Calculated properties

crystal  symmetry  system  method  remark  isotropic component of the aluminum-27 hyperfine interaction [MHz]  ²⁷Al dipolar hyperfine coupling b (A∥ = a_iso + 2b) [MHz]
wurtzite AlN  P63mc  Hf on Al's site next to Hf on Al's site, charge -1, spin 1/2, about Cs symmetry, nucleus: Al with 4 N at 1.86 to 1.90 Å, 3.3 Å from the atom with the most spin, mean of 2 alike  r²SCAN on HSE06 geometries  the isotropic part lacks core polarization  18.2  1.36
sapphire (Al2O3)  -  complex of Zr on the Al site and Mg on the Al site (ZrAl–MgAl), charge -1, spin 1/2, about C1 symmetry, nucleus: Al with 6 O at 1.78 to 2.00 Å, 3.62 Å from the atom with the most spin  DD-PBE0 on HSE06 geometries  the isotropic part lacks core polarization  23.3  1.16